rhombohedral F6 K1 Rh1 (space group R-3, no. 148)
functional: PBEsol
density of states within about 0.2 eV of the Fermi level: 0.847 states/eV per atom
spin polarisation near the Fermi level: -99.99 %
largest spin moment on one atom: 1.026 μB

tetragonal Pd3 Ti1 (space group I4/mmm, no. 139), (100) surface plane, 5.8-Å-thick slab
functional: EAM (force field)
surface energy: 1.56 J/m2

BaPbHf2O6 (space group Amm2), neutral O vacancy (2-fold site), 30-atom cell, from the pure elements
functional: PBEsol
formation energy: 5.17 eV

monoclinic Mg3 S4 Se2 Zn3 (space group Cm, no. 8)
functional: HSE06
lattice constant a: 14.72 Å
lattice constant b: 3.988 Å
lattice constant c: 9.480 Å

trigonal Pd1 Te4 Zr1 (space group P-3m1, no. 164)
functional: rev-vdW-DF2
density of states within about 0.4 eV of the Fermi level: 0.464 states/eV per atom

tetragonal Hf4 Mo1 Pd3 (space group P4/mmm, no. 123)
functional: vdW-DF-cx
remark: doubtful: it includes the strain energy of another functional's geometry
formation energy: -0.52 eV/atom

orthorhombic ordered In0.5Ga0.5S0.5Se0.5 (space group Pmn2_1, no. 31), (100) surface plane, 3.9-Å-thick slab
functional: LDA
surface energy: 0.33 J/m2

rhombohedral Co1 Fe6 (space group R-3, no. 148)
functional: PBEsol
formation energy: 0.00 eV/atom

FeIr4Al3 (space group P4/mmm), neutral Al vacancy (site 2 of 3), 32-atom cell
functional: PBEsol
density of states within about 0.4 eV of the Fermi level: 0.339 states/eV per atom
spin polarisation near the Fermi level: -14.43 %
net spin moment of the cell: 17.2 μB
largest spin moment on one atom: 3.216 μB

rhombohedral Ba1 La1 Te2 (space group R-3m, no. 166), Se at the Te position (Se_Te), 1 out of 14
functional: LDA
remark: doubtful
density of states within about 0.4 eV of the Fermi level: 0.500 states/eV per atom

MoAl (space group Fd-3m)
functional: LDA
remark: doubtful: the average over energy may be far from the value at the Fermi level itself, and can even change the other way
density of states within about 0.4 eV of the Fermi level: 0.371 states/eV per atom

CaMnP2O7 (space group P-1), Cl substituting for O (site 7 of 7), 1 in 28
functional: PBEsol+DMFT
largest lasting moment of a d shell in the paramagnet: 4.868 μB
largest instantaneous moment of a d shell: 4.881 μB

Nb2TiVO8 (space group Cmmm)
functional: r²SCAN+D3(BJ)-ATM
density of states within about 0.4 eV of the Fermi level: 0.346 states/eV per atom
spin polarisation near the Fermi level: 63.68 %
largest spin moment on one atom: 1.832 μB

Sr2Au4Al3Ge (space group P-4m2), neutral Al vacancy (4-fold site), 40-atom cell
functional: r²SCAN
mean outward shift of the defect site's first shell of neighbours: 0.113 Å
largest shift of a host atom: 0.123 Å

Zn3SSeTe (space group Imm2), (100) surface, 6.0 Å film
functional: HSE06
calculated band gap: 2.42 eV

orthorhombic Cu2 Lu2 Pb1 Se6 Sr1 (space group Amm2, no. 38)
functional: r²SCAN
volume: 23.7 Å³/atom

rhombohedral Al2 Nb2 Ti3 (space group R-3m, no. 166)
functional: PBEsol
volume: 16.5 Å³/atom

tetragonal Cu1 Li2 Ta1 Te4 (space group P-42m, no. 111)
functional: GW (G₀W₀@HSE06)
calculated band gap: 2.60 eV

triclinic Ag3 Cd2 Cu1 Ge2 S2 Te6 (space group P1, no. 1)
functional: PBEsol
energy of mixing from Cu2CdGeSTe3 and Ag2CdGeSTe3 in the Cm structure: 2.205 meV/atom

AgHg2GaTe4 (space group I-42m), Sb substituting for Te, 1 in 16
functional: PBEsol
substitution energy: 0.85 eV

D019 Co3Pt
functional: r²SCAN+rVV10
density of states within about 0.2 eV of the Fermi level: 0.551 states/eV per atom
spin polarisation near the Fermi level: -52.27 %
largest spin moment on one atom: 2.012 μB

monoclinic Se5 Ta1 Te1 Zr2 (space group Cm, no. 8)
functional: HSE06+D3(BJ)
remark: doubtful: it includes the strain energy of another functional's geometry
formation energy: -1.19 eV/atom

monoclinic Pt1 S1 Se3 Zr1 (space group Pm, no. 6), free-standing 2D crystal, 1L
functional: HSE06+D3
calculated smallest direct gap: 1.565 eV
hole mass (harmonic mean over directions): 0.444 m_e

tetragonal Ag2 Cu1 Sb1 Se4 (space group I-42m, no. 121), (100) surface plane, 5.7-Å-thick slab
functional: PBEsol
density of states within about 0.2 eV of the Fermi level: 0.487 states/eV per atom